Calculations on the gas-phase oxidative addition MoCp(CO)(NO) + CH3CH2I → Mo(C2H5)CpI(CO)(NO) with PW6B95-D3(BJ)//ωB97X-D3(BJ) (ωB97X-V for some structures) (remark: the same calculation in ωB97M-V missed its lab check on activation energies; backside and radical paths weren't searched) yield a ΔH‡(298 K) relative to separated reactants on the singlet surface of -6.1 kJ mol⁻¹.

With PBE0-D3(BJ)//ωB97X-D3(BJ), we obtain for the gas-phase reaction HfCpCl3 + Si(OH)(CH3)(OSiH3)2 → Hf(OSi(CH3)(OSiH3)2)CpCl2 + HCl (second reactant: a molecular model of a silanol beside a methyl; surface modeled: a low-k organosilicate) (remark: not checked against measurements; the saddle lies below the separated products) a ΔH‡(298 K) relative to separated reactants on the singlet surface of -12.2 kJ mol⁻¹.

Calculations on the gas-phase protolysis Co(tmeda)Cl2 + HI → Co(tmeda)ClI + HCl (tmeda: tetramethylethylenediamine) with PBE0-D3(BJ)//ωB97X-D3(BJ) (remark: the same calculation in ωB97M-V missed its lab check on activation energies) yield a quartet-path enthalpy barrier at 298 K measured from the separated reactants of -10.7 kJ mol⁻¹.

With r2SCAN-D4//ωB97X-D3(BJ), we obtain for the gas-phase reaction Si(CH3)3(NHSi(CH3)3) + C6H5OH → Si(CH3)3(OC6H5) + Si(CH3)3(NH2) (second reactant: a molecular model of a phenolic hydroxyl; surface modeled: an oxidised carbon mask, or a resist) (remark: not checked against measurements; part of the path wasn't followed, so the barrier may be higher) a ΔH‡(298 K) relative to separated reactants on the singlet surface of 71.9 kJ mol⁻¹.

Calculations on the gas-phase reaction CH2F2 → CHF + HF with rev-vdW-DF2//PBE0-D3(BJ) (remark: the same calculation in ωB97M-V missed its lab check on main-group barriers; the saddle lies below the separated products) yield an activation enthalpy at 298 K (one step) of 294.3 kJ mol⁻¹.

With PBE0-D3(BJ)//ωB97X-D3(BJ), we obtain for the gas-phase reaction between TiCl₄ and atomic H yielding TiCl₃ and HCl by abstraction (remark: the same calculation in ωB97M-V missed its lab check on activation energies) an enthalpy barrier at 298 K with respect to the free reactants on the doublet potential energy surface of 18.5 kJ mol⁻¹.

Calculations on the gas-phase reaction B(OMe)3 → BH(OMe)2 + HCHO with CCSD(T)//PBE0-D3(BJ) (remark: not checked against measurements) yield an enthalpy of activation at 298 K (one step) of 316.3 kJ mol⁻¹.

Calculations on the gas-phase reaction BHCl2 → BCl + HCl with CCSD(T)//PBE0-D3(BJ) (remark: the same calculation in ωB97M-V missed its lab check on main-group barriers) yield an activation enthalpy at 298 K (one step) of 353.1 kJ mol⁻¹.

With PBE0-D3(BJ), we obtain for the gas-phase reaction AlH2(iPr-amd) → AlH2(CH3) + CH3CH(CH3)NC(CH3)NCHCH3 (iPr-amd: N,N'-diisopropylacetamidinate) (remark: the same calculation in ωB97M-V missed its lab check on main-group barriers; the saddle lies below the separated products; a bond opens before this saddle, over an unknown barrier) an activation enthalpy at 298 K (one step) of 216.7 kJ mol⁻¹ and an activation entropy at 298 K and 1 bar (one step) of -20 J/(mol K).

Calculations on the gas-phase reaction Al(CH₃)₃ + HCOOH → Al(HCOO)(CH₃)₂ + CH₄ with ωB97M-V//ωB97X-D3(BJ) (remark: this method missed its lab check on activation energies) yield a ΔH‡(298 K) relative to separated reactants on the singlet surface of -75.8 kJ mol⁻¹.

Calculations on the gas-phase reaction Al(CH2CHCH2)I2 → Al(CH2CHCH)I + HI with ωB97M(2)//PBE0-D3(BJ) (remark: the same calculation in ωB97M-V missed its lab check on main-group barriers; the saddle lies below the separated products) yield an activation enthalpy at 298 K (one step) of 219.3 kJ mol⁻¹.

With PBE0-D3(BJ), we obtain for the gas-phase reaction CoCp(CO)2 + HF → CoF(CO)2 + CpH (remark: not checked against measurements; the products need a change of spin; the barrier from the reactants' complex may be much higher) a HTS − ΣH(separated reactants) at 298 K, one step of 131.6 kJ mol⁻¹ and an activation entropy at 298 K and 1 bar for a single step, relative to separated reactants of -134 J/(mol K).

With CCSD(T)//ωB97X-D3(BJ), we obtain for the gas-phase reaction between SiF₄ and CH₃ yielding SiF₃ and CH₃F by abstraction (remark: the same calculation in ωB97M-V missed its lab check on activation energies) an enthalpy barrier at 298 K with respect to the free reactants on the doublet potential energy surface of 302.4 kJ mol⁻¹.

Calculations on the gas-phase reaction Si(CH3)2(N(CH3)2)2 + cyclo[OSiH2OSiH2] → Si(CH3)2(N(CH3)2)(OSiH2OSiH2N(CH3)2) (second reactant: a molecular model of a siloxane ring of two Si; surface modeled: silica) with PBE0-D3(BJ)//ωB97X-D3(BJ) (remark: not checked against measurements) yield a ΔH‡(298 K) relative to separated reactants on the singlet surface of 7.0 kJ mol⁻¹.

With ωB97M-V//PBE0-D3(BJ), we obtain for the gas-phase reaction ZrCl3(OMe) → ZrHCl3 + HCHO (remark: not checked against measurements; the saddle lies below the separated products) an enthalpy of activation at 298 K (one step) of 247.8 kJ mol⁻¹, a Δ‡G (one step, 298 K, 1 bar) of 246 kJ mol⁻¹, a Δ‡G (one step, 500 K, 1 bar) of 244 kJ mol⁻¹ and a Δ‡G (one step, 700 K, 1 bar) of 241 kJ mol⁻¹.

With r2SCAN-D4//ωB97X-D3(BJ), we obtain for gas-phase silyl group transfer between Ga(CH₃)₃ and SiHCl₃ producing Ga(SiCl₃)(CH₃)₂ and CH₄ (remark: not checked against measurements) a ΔH‡(298 K) relative to separated reactants on the singlet surface of 103.7 kJ mol⁻¹.